gas-phase protolysis Ru(C2H5)Cp(CO)2 + HBr → RuCpBr(CO)2 + C2H6
functional: ωB97M-V//ωB97X-D3(BJ)
κ_Eckart (highest TS, 100 °C): 2.9
κ_Eckart (highest TS, 200 °C): 1.9
κ_Eckart (highest TS, 300 °C): 1.5
κ_Eckart (highest TS, 400 °C): 1.3

second transition state for Si-N bond cleavage in the silicon nitride cluster model SiF3-N(SiH3)2 by HF in water, no further explicit waters, etchant at 1 mol/L, associative path; at this point: Si-N breaks
functional: ωB97M-V/SMD//B3LYP-D4
WBI of the Si–N bond to the leaving group: 0.10
IAO partial charge of the central Si: 2.17 e
charge of the departing N atom in the intrinsic atomic orbital basis: -1.17 e

SiO2/Al0.25Ga0.75N (polar faces), added F atom (bonded to 2 Ga at 1.99 to 2.16 Å with an angle of 90°; 0.5 Å into the amorphous SiO2 from the interface at the metal face (0001) of Al0.25Ga0.75N) at a Ga dangling bond (backed by three N) with added F (charge 0; 0.2 Å into the Al0.25Ga0.75N from the interface at the metal face (0001) of Al0.25Ga0.75N) in a stack
functional: hybrid DFT (HSE06)
remark: one small model of the interface
ground-state F partial charge from intrinsic atomic orbitals: -0.48 e

SiO2/GaN (polar faces), Si atom (bonded to 3 O at 1.58 to 1.60 Å and 1 F at 1.68 Å; bonded to the added F; 2.0 Å into the amorphous SiO2 from the interface at the Ga face (0001) of GaN) at an O vacancy with added F (charge 0; spin moment 1 μB; 1.0 Å into the amorphous SiO2 from the interface at the Ga face (0001) of GaN) in a stack
functional: PBEsol ΔSCF on HSE06 geometries
remark: atoms' shifts narrowly missed their lab check; one small model of the interface; the mean of any spin-split line; the frozen core made Si's shifts 12% too large in test molecules
core-level shift (CLS) of Si 2p from its mean binding energy inside the pristine (defect-free) amorphous SiO2: 0.16 eV

single Sn adatom on bare CoSi2(111), ending in a Si-Co-Si trilayer
functional: transition-state theory on RPBE with r²SCAN+rVV10's prefactor
remark: the same calculation in r2SCAN+rVV10 missed its lab check on barriers
k_hop per path along the easiest direction (T = 25 °C): 22 s⁻¹
k_hop per path along the easiest direction (T = 100 °C): 3500 s⁻¹
k_hop per path along the easiest direction (T = 250 °C): 1.1e+06 s⁻¹
k_hop per path along the easiest direction (T = 400 °C): 2.8e+07 s⁻¹

Nd-substituted polar orthorhombic HfO2 with Nd on 6.25% of cation sites and 1.56% of the O sites vacant to compensate it, (111) film at -2% biaxial strain, one quasi-random Hf30Nd2O63 cell, uniform polarization reversal with oxygen crossing the cation planes, through Pbcm
functional: DFT-PBEsol
remark: not checked against measurements
energy barrier for polarization reversal: 144.3 meV per formula unit
total energy change on polarization reversal with the dopant configuration frozen: 10.8 meV per formula unit
half of the polarisation reversal 2P_s along the c-axis: 65.9 μC cm⁻²

interstitial O near the interfaces of HfO2 on an interfacial SiO2 layer on Si(110), 1.6 Å into the amorphous HfO2 from interface 3, the second interface of SiO2 with HfO2, bonded to 2 Hf + 1 O at charge 0, bonded to 3 Hf at charge -2, Fermi level at the VBM of Si, against O2 molecules
functional: HISS
remark: one site in one model; the defect moves or rebonds away from this site; not checked against measurements
defect formation energy in charge state -2: 0.47 eV

gas-phase ion-pair formation e⁻ + ZrF(NMe2)2 → ZrF(NMe2)⁻ + NMe2⁺ (rearranged) + e⁻
functional: r²SCAN-D4//ωB97X-D3(BJ)
remark: not checked against measurements
thermodynamic threshold (T = 0 K): 9.29 eV

cubic Y2O3 (space group Ia-3), N-H pair (N_O–H_i), charge +1, spin 1/2, about C1 symmetry, nucleus: O with 4 Y at 2.19 to 2.31 Å, 4.55 Å from the atom with the most spin
functional: hybrid DFT (HSE06)
remark: this charge is never the stable one
¹⁷O hyperfine coupling (A_xx + A_yy + A_zz)/3: -4.28 MHz
axial component of the ¹⁷O hyperfine tensor, (A∥ − A_iso)/2: -4.29 MHz
C_Q(¹⁷O): -0.83 MHz
quadrupole asymmetry parameter: 0.39
site spin magnetisation (Voronoi-cell integration): 0.025 electrons
PAW-sphere s spin population of the atom: 0.001 electrons

anatase polymorph of TiO2 with 1 Zn and 2 Ta incorporated substitutionally at Ti sites for every 16 formula units, lowest arrangement found, stress-free, space group P-4m2, the ideal anatase cell's axes a ≤ b, single domain at 0 K and fixed strain
functional: DFT (LDA)
remark: the same calculation in r2SCAN+rVV10 missed its lab check
isotropic average of the static dielectric tensor: 41.3
static dielectric constant along a: 49.8
ε_b(0): 49.8
zero-frequency relative permittivity for E ∥ c: 24.3

NH-precovered Rh(111) (3.8 NH per nm²) with adsorbed Rh(CH2CHCH2)3, 1.57 nm² cell
functional: rev-vdW-DF2
remark: this method missed its lab check on clean surfaces; it may split as it lands
adsorption energy difference from the bare surface (positive if weaker): 0.75 eV

gaseous Mg(NHMe)(NEtMe), name: (ethylmethylamido)(methylamido)magnesium
functional: r²SCAN-D4//ωB97X-D3(BJ)
remark: not checked against measurements
VIE: 6.79 eV
adiabatic ionization energy: 6.66 eV
AEA: 0.47 eV
vertical detachment energy of the anion: 1.08 eV

a-Zn2SiO4, reaction Si-O + CH3OH → Si-OCH3 + H-O of one molecule with one Si-O bond, at one 1.62 Å bond picked as typical, with the attacked Si bonded to 4 O, and the leaving O to 1 Si and 2 Zn at angles of 120° and 141° to the bond
functional: transition-state theory on r²SCAN+rVV10
remark: not checked against measurements; a learned potential made the glass; other bonds change too; the search is unsure in glasses with a metal; rough, as the saddle's unstable mode wasn't resolved; leaves out any barrier to the bond's final parting; no tunnelling or back reaction
lg r at 400 °C (reaction frequency r per bond in s⁻¹, gas uptake equilibrated at 1 bar): -17.8
lg r at 900 °C (reaction frequency r per bond in s⁻¹, gas uptake equilibrated at 1 bar): -9.1

amorphous gallium zinc oxide with an atomic Ga:Zn ratio of 1:1, O atom (bonded to 1 Ga and 2 Zn at 1.81 to 1.90 Å), defect-free, quenched sample 7
functional: LAK on r²SCAN geometries
remark: such values missed their lab check; a learned potential made the glass
¹⁷O quadrupolar coupling constant C_Q: 4.04 MHz

α-cristobalite SiO2(101) with 4.9 single silanols per nm², band of the rock of CH2 bonded to C and Zn (mixed with the motion of the slab's own bonds; one mode per cell) at the reacting site after the step O-SiMe3* + ZnEt2 → O-ZnEt* + SiMe3Et (earlier: SiMe3(NMe2) binds at O-H and loses NMe2 as HNMe2), 1.6 nm² cell
functional: DFT-PBEsol
remark: not checked against measurements; the product may have lower forms; less sure, as it couples to atoms that were held
infrared intensity per cell for polarization perpendicular to the surface: 2.5 km/mol

a bilayer of HfSSe (S-Hf-Se from the bottom) on HfSSe (Se-Hf-S from the bottom) sliding from AcB CaB to AcB AbC stacking, sites lettered from the bottom, anions in capitals
functional: DFT (LDA)
remark: not checked against measurements
monolayer C11^2D: 80.6 N/m
monolayer C12^2D: 15.5 N/m